DFT results

* ordered Cd₀.₄Zn₀.₆S₀.₈Se₀.₂ (space group Imm2, #44), (100) facet, 5.9 Å slab: HSE06 electron affinity (EA) 3.6 eV
* ordered CdS₀.₂Se₀.₆Te₀.₂ (space group R3m, #160), (11-20) facet, 6.5 Å slab: PBEsol electron affinity (EA) 4.1 eV